Simulation summary

r2SCAN+rVV10 run on LaF3(0001), ligand transfer F* + HBr → Br* + HF, which hands Br to a top La atom (originally bonded to 9 F), 1.33 nm² cell finished: equilibrium length of the newly formed Br-La bond in the optimized product structure = 3.07 Å